Calculated properties

PBEsol on r2SCAN geometries gives zinc diffusing by the vacancy mechanism in HfC (Fm-3m) (at a Hf lattice site with a paired Hf vacancy, rich limits bounded by the pure elements or by spontaneously forming vacancies, no competing compounds included) (remark: the same calculation in r2SCAN missed its lab check; diffusion in real samples may be far faster) a diffusion activation energy at the equilibrium vacancy concentration under Hf-rich conditions of 11.05 eV and a diffusion activation energy at the equilibrium vacancy concentration under C-rich conditions of 9.83 eV.
r2SCAN+rVV10 gives one N2 molecule in Na2Si2O5 with an amorphous structure (at one cell's bottleneck, in a ring of 3 Na, 3 Si and 6 O atoms, centred 1.04 Å from the nearest atom of the undisturbed glass, closest contact N to Na 2.43 Å) (remark: not checked against measurements; a learned potential made the glass; bonds of the glass change; a lower path may be missing) a gas permeation barrier, taken as the maximum insertion energy along the easiest path through the glass with respect to the free gas of 1.39 eV, a diffusion activation energy ED (maximum along the most favourable pathway through the glass, measured from the most stable site) of 1.58 eV and a zero-point energy correction to the permeation barrier of 0.06 eV.
LAK on r2SCAN geometries gives a Zn atom (bonded to 4 O; 2.22 Å from the defect) at an O vacancy (charge +2; the missing O was bonded to 2 Ga and 1 Zn; nearest metals Zn at 2.2 Å, Ga at 2.4 Å, Ga at 2.9 Å, Zn at 3.3 Å and Ga at 3.3 Å) in amorphous oxide of Ga and Zn in the atomic ratio 5:1 (remark: such values missed their lab check; a learned potential made the glass; includes a lasting rearrangement of the glass) a ⁶⁷Zn C_Q of 17.7 MHz.
binary-encounter-Bethe (BEB) theory on G0W0 levels//ωB97X-D3(BJ) predicts that gaseous SiF(OMe)2 (name: fluorodimethoxosilicon) (remark: not checked against measurements) has a total EI cross section (10 eV) of 0.106 Å², a total EI cross section (12 eV) of 0.313 Å², a total EI cross section (15 eV) of 1.22 Å², a total EI cross section (20 eV) of 3.64 Å², a total EI cross section (30 eV) of 7.79 Å² and a total EI cross section (50 eV) of 11.7 Å².
transition-state theory with Eckart tunneling on ωB97M-V//ωB97X-D3(BJ) predicts that the gas-phase oxidative addition MoHCp(CO)2 + SiH2Cl2 → MoH(SiH2Cl)CpCl(CO)2 (remark: this method missed its lab check on rates; overstated, as the saddle lies below the reactants; may be far slower at low pressure) has a log10 k at 100 °C (high-pressure limit, k in cm³ molecule⁻¹ s⁻¹) of -9.7, a log10 k at 200 °C (high-pressure limit, k in cm³ molecule⁻¹ s⁻¹) of -10.7, a log10 k at 300 °C (high-pressure limit, k in cm³ molecule⁻¹ s⁻¹) of -11.6 and a log10 k at 400 °C (high-pressure limit, k in cm³ molecule⁻¹ s⁻¹) of -12.2.
rev-vdW-DF2 gives CH2CH2OH adsorbed on Ru(0001) precovered with 1.3 dmbd per nm² (1.59 nm² cell, dmbd: 2,3-dimethylbutadiene) a minimum bond length from adsorbed-species carbon to surface ruthenium of 2.17 Å, a minimum bond length from adsorbed-species oxygen to surface ruthenium of 2.24 Å, a maximum C–H bond distance in the adsorbate of 1.11 Å, an adsorbate C–C bond length of 1.50 Å, a C-O bond length of the adsorbed species of 1.46 Å and an O-H bond length of the adsorbed species of 0.98 Å.
r2SCAN ΔSCF on r2SCAN+rVV10 geometries gives a surface Hf atom (bonded to 4 F and 4 O; 2.2 Å below the adsorbate-free surface's top heavy atom) beside intact adsorbed WF6 on F-terminated m-HfO2(-111) (18.3 F nm⁻²) (surface coverage 0.76 nm⁻²) (remark: its lab check passed, but had no case like this; the surface is metastable, as it has a lower form; a bond of the surface opens; less sure for a transition metal in a compound) a Hf 4f7/2 binding energy shift relative to the substrate peak of 1.03 eV, an initial-state contribution to the Hf 4f7/2 core-level shift relative to the substrate peak of 0.69 eV and a screening component of the substrate-referenced hafnium 4f7/2 binding-energy shift of 0.34 eV.
optB86b-vdW gives a bilayer of SnSSe (Se-Sn-S from the bottom) on GaSe sliding from AbbA BaC to AbbA CbA stacking (atomic planes listed from the bottom, A/B/C for anions, layers strained to share one in-plane unit cell) (remark: not checked against measurements; sensitive to the choice of valence shells) an interlayer binding energy (in AbbA CbA stacking) of 19.67 meV/Å², a ΔE_slide from AbbA CbA stacking of 17.93 meV per unit cell, a sliding barrier per area (out of AbbA CbA stacking) of 1.462 meV/Å², a sliding barrier relative to AbbA BaC stacking of 14.07 meV per unit cell and a peak interlayer shear stress (out of AbbA CbA stacking) of 329 MPa.
DFT-HSE06 gives Zn on Sn's site next to Zn on Sn's site in rutile SnO2 (P42/mnm) (charge -3, spin 1/2, about Cs symmetry, nucleus: Zn with 6 O at 2.01 to 2.15 Å, part of the defect, 2.15 Å from the atom with the most spin) (remark: the isotropic part lacks core polarization) a zinc-67 hyperfine interaction along the principal axis of weakest coupling of -7.92 MHz, a middle ⁶⁷Zn A-tensor principal value (ordered by magnitude) of -8.07 MHz and a ⁶⁷Zn HFC tensor eigenvalue of greatest magnitude of -9.30 MHz.
ωB97M-V/SMD//B3LYP-D4 predicts that the aqueous cleavage of the In-O bond of InF2(H2O)-OIn(OH)2(H2O) (a cluster model of In2O3) by HF (3 further explicit waters, etchant at 1 mol/L, a path on which the metal first binds the new group) (remark: this method missed its lab check; includes the metal's uptake of water; the metal may hold too few waters; forms with a further bridge, which can be much lower, were left out) has an electronic energy of the entrance-channel complex relative to the separated-reactant asymptote of -170.4 kJ mol⁻¹ and an electronic energy of the first transition state (In-F bond formation) relative to the separated reactants of -138.0 kJ mol⁻¹.
DFT-HSE06 predicts that the Os_Cd defect in zinc-blende CdTe (net magnetization 0 μB (q = +2), 1 μB (q = +1)) (remark: such values missed their lab check) has a Franck–Condon energy EFC in final charge state +2, from the ground-state geometry of initial charge state +1 of 0.28 eV, a HR factor, q = +2, starting at the q = +1 geometry of 32, an effective phonon energy ħΩ in charge state +2, along the +2/+1 configuration coordinate of 8 meV, a Franck–Condon energy EFC in final charge state +1, from the ground-state geometry of initial charge state +2 of 0.28 eV, a HR factor, q = +1, starting at the q = +2 geometry of 30 and an effective phonon energy ħΩ in charge state +1, along the +2/+1 configuration coordinate of 8 meV.
r2SCAN+rVV10 on rev-vdW-DF2 geometries predicts that an ordered monolayer of the thiol C4H10S (R-SH → RS* + H*, R = butyl, H* on a surface anion) on adsorbate-free β-phase Ga2O3(010) (areal density 4.37 nm⁻², 3-molecule supercell) (remark: this kind of calculation missed its lab check; such changes were mostly too negative) has a work function change upon coating (vacuum level shift, no band bending) of -1.44 eV.
HSE06 ΔSCF on r2SCAN+rVV10 geometries gives an F atom (bonded to Al of the surface; the higher in binding energy of 2 such) of reacted MoF6 (split into F4Mo (on Al and N) and 2 × F (on Al)) on clean AlN(10-10) surface (surface coverage 1.08 nm⁻²) (remark: not checked against measurements; other products may be lower) a chemical shift ΔEb of the fluorine 1s binding energy relative to fluorine bonded to molybdenum in MoF6 vapour of -4.11 eV.
r2SCAN ΔSCF on r2SCAN+rVV10 geometries gives a surface Al atom (bonded to 5 O; 3.6 Å below the adsorbate-free surface's top heavy atom) beside intact adsorbed Ti(OiPr)4 on amorphous Al2O3 with 7.2 OH per nm² (coverage 0.45 per nm²) (remark: its lab check passed, but had no case like this; one small patch, and a learned potential made the glass; the surface is metastable, as it has a lower form; its calibration, in a metal, may not carry over; a bond of the surface opens) an Al 2p3/2 binding energy (referenced to the vacuum level of the adsorbate-free surface, calibrated to one measured line) of 79.31 eV.
r2SCAN + T-matrix and Boltzmann transport predicts that the H_C defect in 4H-SiC (4H, C k site, -1 charge state, off-center H, free-carrier scattering neglected, defect concentration 1×10²⁰ cm⁻³, directionally averaged) (remark: this method missed its lab check on dopants that give free carriers; the defect's scattering is probably a little low; rough, as a distortion around the defect is nearly unstable) has a relative decrease in lattice thermal conductivity κL at 300 K of 76 % and an increase in thermal resistivity at 300 K of 7.4 m K/kW.
harmonic transition-state theory on rev-vdW-DF2 predicts that the reaction WF6* → WF5* + F* on Si-terminated tetragonal WSi2(112) precovered with 7.2 H per nm² (1.24 nm² cell) (remark: this method missed its lab check on clean surfaces' barriers; the layer rearranges into a higher form than its reference, and a lower one may exist; any barrier to entering the layer is left out; only an estimate, as no saddle converged; may be too fast, as any rise to the separated fragments isn't counted) has a log10 γ (reaction probability per gas-phase collision with the surface, no blocking by the layer, 300 °C) of -1.6.
harmonic transition-state theory on RPBE//rev-vdW-DF2 gives HCl* dissociation to Cl* + H* on P-precovered (10.2 nm⁻²) Si-terminated IrSi(011) (axes b < a < c) (1.57 nm² of surface per periodic cell) (remark: the surface itself rearranges; the layer rearranges into a higher form than its reference, and a lower one may exist; an adsorbed state may be short-lived) a log10 of the reverse reaction rate per site in s⁻¹ at unit coverages and 300 °C of 7.5.
DFT-HSE06 predicts that the H-decorated V_O near the interface between the (001) face of monoclinic HfO2 and amorphous SiO2 (2.5 Å from interface 1, on the monoclinic HfO2 side) (remark: one site in one model; the passivant doesn't stay bonded at the defect; its depth differs with its charge; this method missed its lab check) has a Fermi-contact term A_iso for Hf-177, atom of highest spin density, q = +2 of 223.7 MHz.
r2SCAN+rVV10 gives a single Pd atom adsorbed on TiN(111) with a monolayer of NH in the positions the next N layer would occupy (remark: an idealized termination) a shortest adatom–H bond length at the global-minimum site of 2.21 Å, a height h at the preferred adsorption site, above the top atom of the clean surface of 0.63 Å, a Bader charge at the lowest-energy site of 0.07 e and an absolute Hirshfeld spin moment of the adatom at its most stable site of 0.00 μ_B.
ωB97M-V/C-PCM//B3LYP-D4 gives the cleavage of the Si–Br bond in the Si(SiH3)3–Br cluster model of halogen-etched silicon by OH⁻ in aqueous solution (no extra explicit waters, [etchant] = 1 mol/L, direct path with no adduct formed) (remark: this method missed its lab check; rough, as its top isn't a saddle; with so few waters the barrier may be far off) a free energy of activation ΔG_act (25 °C, max. rise from reactants or any prior minimum) of 21.5 kJ mol⁻¹ and a base-10 logarithm of the per-bond Eyring rate in s⁻¹ at 25 °C and an etchant concentration of 1 mol L⁻¹ of 9.0.
ωB97X-D3(BJ) predicts that the reactant complex (RC) for the ligand-exchange reaction WH(CH3)5 + AlH3 → WH2(CH3)4 + AlH2(CH3) in the gas phase (total electron spin 0) has a relative entropy at 298 K and 1 bar (vs. separated reactants) of -179.9 J/(mol K), a W–Al bond length (additional bond between the reactants) of 2.76 Å, a W-Al Mayer bond order (extra bond between the reactants) of 0.49, a H–Al bond length (additional bond between the reactants) of 1.70 Å, a H-Al Mayer bond order (extra bond between the reactants) of 0.40 and a Hirshfeld charge of the first reactant fragment of 0.02 e.
HISS gives a regular O atom near the interface of SiO2 on 4H-SiC(1-100) (2.0 Å into the amorphous SiO2 from interface 1, total charge +1, reaction: among the atoms of H in a bond of the channel, a step that breaks C-H and forms O-H) (remark: one path at one site in one model; the products have a lower arrangement; not checked against measurements) a ΔE = E_final − E_initial of 0.23 eV.
HSE06 on r2SCAN+rVV10 geometries predicts that P42/nmc-phase HfO2 whose cation sites are 6.25% Gd and whose anion sites are 3.12% F (no applied stress, one SQS realization with cell contents Hf30Gd2O62F2) (remark: not checked against measurements; 4f levels left out) has a HOMO energy relative to the polar Pca2_1 phase, anion-aligned of -0.08 eV and a lowest unoccupied level relative to that of the polar Pca21 phase, aligned at the anions of 0.01 eV.
rev-vdW-DF2 gives the reaction Al(N(CH3)2)3* → Al(N(CH3)2)2* + N(CH3)2* on Al/Sc-terminated Al3Sc(111) precovered with 2.0 (MeCp) per nm² (2.03 nm² cell) (remark: this method missed its lab check on clean surfaces' barriers; the surface itself rearranges) an activation energy (Ea) relative to the adsorbed reactant state of 0.50 eV, a transition-state energy relative to the gas-phase reactant of -0.95 eV and a change in transition-state energy from the clean surface, with both energies relative to the gas of 0.59 eV.
ωB97M-V//r2SCAN+rVV10 predicts that the reaction Zr(tfac)2* + 2 F* → ZrF2(tfac)2(g) (tfac = trifluoroacetylacetonate) at the added Zr atom (originally bonded to 6 F) on β-ZrF4(100) with one added ZrF4 unit (simulation cell with a 1.54 nm² cross-section parallel to the surface) (remark: not checked against measurements) has a desorption energy of the etching product of 2.80 eV.
DFT-r2SCAN predicts that Mo at the Ir(111)/TaN(0001) coincidence interface with Ta-terminated WC-type TaN (one solute per 1.02 nm² of interface, lattice-matched at 16:13 surface cells with a 13.9° twist, mismatch strain of 2.7% and 2.7% taken up by TaN) (remark: not checked against measurements; an idealized interface, with no sites tried inside the TaN; the host has moments that may be an artifact; the conductor would break within itself first) has a free-surface segregation energy of a solute from a substitutional site in bulk Ir to the Ir fracture surface (negative if bound) of -0.24 eV.
r2SCAN+rVV10 gives the etch step *RuF + *F → RuF2(g) (the Ru is an adatom, and takes F from the terrace) on RuAl(110) with 1.0 F per nm² on its terrace (1.00 nm² cell) (remark: r2SCAN+rVV10's magnetism here may be an artefact) a zero-point correction to the activation barrier of 0.00 eV.
DFT-r2SCAN predicts that an Au atom dissolved interstitially in amorphous SiO2 (net charge -1, mean of per-cell minimum-energy sites) (remark: this method missed its lab check; a learned potential made the glass) has a distance from Au to its nearest neighbor of 2.35 Å.
r2SCAN+rVV10 predicts that a surface Si atom (bonded to 3 N, and to O of the adsorbate; 0.2 Å below the adsorbate-free surface's top heavy atom) beside reacted iPrOH (split into C3H7O (on Si) and H (on N)) on bare β-Si3N4(0001) (coverage 0.67 per nm²) (remark: the surface is metastable, as it has a lower form; other products may be lower) has a minimum bond distance r_min(Si–N) of 1.71 Å, a Si-N bond length (max) of 1.80 Å and an interatomic distance of the Si-O bond (substrate to adsorbate) of 1.60 Å.
r2SCAN+rVV10 with HSE06 band edges predicts that the Pt_Cd defect in hexagonal CdSe (remark: such peaks were too low in GaN) has an emission maximum assuming radiative electron capture by a center of charge +1 of 0.67 eV.
DFT-HSE06 predicts that Al replacing one P atom in isolated phosphorene has a stable charge state at midgap Fermi level of 0.00 e and an only stable charge state q of 0.00 e.
r2SCAN+rVV10 gives a C atom (in C9H24HfN3; bonded to 2 H, N and C; one of 3 alike) of the adsorbed product of the step O-H* + Hf(NEtMe)4 → O-Hf(NEtMe)3* + HNEtMe on hydroxylated m-ZrO2(-111) termination (per nm²: 2.3 terminal OH, 2.3 μ-OH, 2.3 H2O) (surface coverage 0.75 nm⁻²) (remark: the product may have lower forms) a minimum bond distance r_min(C–H) of 1.09 Å, a C-H bond length (max) of 1.10 Å, a bonded C–N distance of 1.46 Å, a bonded C–C distance of 1.53 Å and a vertical offset Δz from the highest non-H atom of the pre-adsorption surface of 2.8 Å.